At the transition-state theory on r²SCAN+rVV10 (no better than guessing on published processes) level, the initial uptake of tetrakis(dimethylamido)hafnium after the inhibitor methanesulfonic acid (100 Pa; a layer with a one-molecule gap in each cell wherever it stays) on bare Cu(111) versus amorphous SiO2 with 4.1 OH per nm² (precursor at 10 Pa) (remark: this method missed its lab check on sticking probabilities; first steps on ideal surfaces, not a film's selectivity; one patch of a glass that a learned potential made; the slab has a lower form; this approach missed its lab check on selectivity; uptake on Cu(111) is rough; uptake on SiO2 is rough) shows a log10 of the uptake selectivity for Cu(111) over SiO2 (ratio of rates) at 150 °C of 1.8 and a log10 of the uptake selectivity for Cu(111) over SiO2 (ratio of rates) at 250 °C of 1.8.